DFT results

Task: estimate the BLYP result for HfTaWSn in Pm.
Answer: density of states within about 0.4 eV of the Fermi level 0.633 states/eV per atom

Task: estimate the HSE06 hybrid DFT result for FeMnAl2 in P4/mmm.
Answer: density of states within about 0.4 eV of the Fermi level 0.308 states/eV per atom, spin polarisation near the Fermi level -43.05 % and largest spin moment on one atom 3.639 μB

Q: What does HSE06 hybrid DFT give for neutral Zr$_\text{Ti}$ in HfZrTi$_{2}$N$_{4}$ in R-3m (calculated in a cell of 32 atoms)?
A: The density of states within about 0.4 eV of the Fermi level is 0.305 states/eV per atom.

Q: What does r2SCAN meta-GGA give for W$_\text{Ge}$ in Hf$_{2}$Ge in I4/mcm (substituted fraction x = 1/8)?
A: The density of states within about 0.4 eV of the Fermi level is 0.622 states/eV per atom.